Computed values

HSE06+BSE run on LaSO₃Cl (#11) (remark: doubtful) finished: binding energy of the lowest Q = 0 exciton = 1.504 eV, first bright exciton energy EX = 4.767 eV, 589 nm refractive index with excitonic contributions included = 1.759
DFT (LDA) run on Y3RuAl3Sn2 (P-62m) finished: calculated band gap = 0.00 eV